Computed values

optB86b-vdW predicts that IrO2 (space group P42/mnm) has a spin moment of Ir of 0.00 μB.